Formula  Space group  System  Functional  Remark  Result
anatase (TiO₂)  -  Cu_Ti, net spin 2 μB at charge -1 and 1 μB at charge -2  DFT-r2SCAN  the carrier changes its orbital on the way; such barriers missed their lab check, and real ones can be far lower  non-radiative electron-capture barrier by Marcus theory, starting from charge state -1 0.02 eV
β-Si₃N₄(0001) covered with NH₂ (6.0 nm⁻²) and NH (6.0 nm⁻²)  -  band of the Hf-N stretch of N bonded to two C and Hf (mixed with the rock of CH3 bonded to N; one mode per cell) at the reacting site after the step N-H* + Hf(NMe2)4 → N-Hf(NMe2)3* + HNMe2, 1.5 nm² cell  DFT-PBEsol  not checked against measurements; the product may have lower forms; less sure, as it couples to atoms that were held; rough, from few k-points  in-plane infrared intensity Ix + Iy per cell 41 km/mol
MoO₂Br₂(ads) → MoO₂Br(ads) + Br(ads) on MoSi₂(112) (tetragonal, Si termination, Mo precoverage 19.4 nm⁻²)  -  1.24 nm² cell  RPBE//rev-vdW-DF2  the surface itself rearranges; the layer rearranges into a lower form than its reference; only an estimate, as no saddle converged; the clean surface's value is doubtful  change in transition-state energy from the clean surface, with both energies relative to the gas -4.17 eV
pristine W(110) surface  -  reaction Ni(CO)4 → Ni(CO)3* + CO* (dissociative adsorption), 1.13 nm² cell  RPBE//r2SCAN+rVV10  r2SCAN+rVV10 missed its lab check on barriers; a lower path may exist  energy barrier measured from the adsorbed state 0.14 eV; ΔE‡ measured from the infinitely separated reactants -2.47 eV; energy barrier of the reverse step 0.07 eV
chlorine ingress at the (0001) face of ruthenium  -  1.7 Cl atoms/nm², from its most stable site on the surface to that 2.15 to 4.3 Å deep  r2SCAN+rVV10 on rescaled rev-vdW-DF2 geometries  not checked against measurements; the saddle leads to a state with a displaced host atom  Ea (overall, without ZPE) 9.50 eV
amorphous In-Ga-Zn oxide (In:Ga:Zn = 2:3:1)  -  Ga atom (bonded to 4 O at 1.82 to 1.85 Å), defect-free, quenched sample 5  HSE06 on r2SCAN geometries  such values missed their lab check; a learned potential made the glass  gallium-71 quadrupolar coupling C_Q 11.2 MHz
amorphous WO₃ network  -  reaction W-O + H2 → W-H + H-O of one molecule with one W-O bond, at one 2.02 Å bond picked as typical, with the attacked W bonded to 5 O, and the leaving O to 2 W at an angle of 170° to the bond  r2SCAN+rVV10  a learned potential made the glass; its cells are open ones, with large voids; reducing the cations instead may be far more favourable; rough, as the saddle's unstable mode wasn't resolved; the attacked bond doesn't fully break  ZPE correction to the barrier measured from the separated reactants (free gas and empty glass) 0.16 eV
gas-phase dissociative ionization e⁻ + PMe2(SiMe3) → PMe(SiMe3)⁺ (rearranged) + CH3 + 2 e⁻  -  -  B2GP-PLYP-D3(BJ)//ωB97X-D3(BJ)  not checked against measurements  minimum energy thermochemically required for the reaction at 0 K 9.97 eV
the reaction BH3* → BH2* + H* on Ir(111) precovered with 7.8 Cl per nm²  -  1.03 nm² cell  rev-vdW-DF2  this method missed its lab check on clean surfaces' barriers; the layer rearranges into a higher form than its reference, and a lower one may exist; the search may have missed a lower arrangement of the layer; the saddle is mainly another motion than the bond's breaking; further bonds break past the saddle; the top lies below the separated reactants or products  activation energy from the adsorbed reactant 0.11 eV
gas-phase reaction Hf(CH3O)3Cp + SiH(OSiH3)3 → HfH(CH3O)3 + Si(OSiH3)3(cyclo[CHCHCHCHCH])  -  second reactant: a molecular model of a hydride; surface modeled: silica  transition-state theory with Eckart tunneling on ωB97M-V//ωB97X-D3(BJ)  not checked against measurements; another of the model's groups binds in the highest saddle, which may lie too low  log10 k_HPL at 100 °C (k in cm³/molecule/s) -31.8; log10 k_HPL at 200 °C (k in cm³/molecule/s) -28.7; log10 k_HPL at 300 °C (k in cm³/molecule/s) -26.7; log10 k_HPL at 400 °C (k in cm³/molecule/s) -25.2
Si2N2O  Cmc21  B on Si's site next to C on N's site, charge -1, spin 1/2, about C1 symmetry, nucleus: B with 1 O at 1.49 Å, 2 N at 1.60 Å and 1 C at 1.63 Å, part of the defect, 1.63 Å from the atom with the most spin  r2SCAN on HSE06 geometries  -  boron-11 quadrupole coupling constant (QCC) -1.04 MHz; spin density integrated over the atom's Voronoi cell -0.006 electrons
initially bare ZrN(100), after adsorbing 7.2 I per nm²  -  removal of one surface atom as ZrI4(g), 0.84 nm² cell  rev-vdW-DF2//r2SCAN+rVV10  not checked against measurements; an upper bound  energy cost of removal at the easiest site found, with any ligands abstracted from the surface 4.26 eV